First-principles data

GaSrLiH6 (P-31c)
functional: r2SCAN+rVV10
E_form: -0.26 eV per atom

Ta2SrS4 (Imm2)
functional: r²SCAN
E_form: -1.56 eV per atom

CdHf(CN2)3 (P-6c2)
functional: r²SCAN
E_form: -0.36 eV per atom

TbHgPb (Cmmm)
functional: r²SCAN
E_form: -0.54 eV per atom

Ca2H4F13As (P4322)
functional: r²SCAN
E_form: -2.65 eV per atom

ScCo2Be3 (P6/mmm)
functional: PBEsol
E_form: -0.31 eV per atom

K2ClF6H (P-1)
functional: HSE06
E_form: -1.78 eV per atom

Au3InSb2 (Cmcm)
functional: r2SCAN+rVV10
E_form: -0.08 eV per atom

KNO (P21/c)
functional: r²SCAN
E_form: -0.85 eV per atom

PdAs2O6 (P-31m)
functional: r²SCAN
E_form: -1.09 eV per atom

InY3Sb4O16 (P2)
functional: r²SCAN
E_form: -2.38 eV per atom

Zr2MgSc (Fm-3m)
functional: r²SCAN
E_form: 0.17 eV per atom

LiBaTeF (P4/nmm)
functional: r2SCAN+rVV10
E_form: -2.61 eV per atom

SrCu2O2 (Fmmm)
functional: r²SCAN
E_form: -1.36 eV per atom

GdFeO3-type PaNaO3
functional: r²SCAN
E_form: -3.31 eV per atom

ReAgCa2O6 (P21/c)
functional: r²SCAN
E_form: -2.21 eV per atom

Pd3P2S8 (P-3m1)
functional: optB86b-vdW
E_form: -0.32 eV per atom

Mo3Cs2Sb3 (P-6m2)
functional: r2SCAN+rVV10
E_form: -0.27 eV per atom

Sr3CoN3 (P63/m)
functional: r²SCAN
E_form: -0.70 eV per atom

hexagonal TiBaO3 (P63/mmc)
functional: r²SCAN
E_form: -3.40 eV per atom
experiment: TiBaO3 (P4mm): formation enthalpy -1659.8 kJ/mol (298 K)

Ti3Te4 (P63/m)
functional: PBEsol
E_form: -0.79 eV per atom

PtHfGe (Pnma)
functional: r²SCAN
E_form: -0.96 eV per atom

TaHgS2 (P63/mmc)
functional: r2SCAN+rVV10
E_form: -0.90 eV per atom

Pt2ThB2C (I4/mmm)
functional: r²SCAN
E_form: -0.71 eV per atom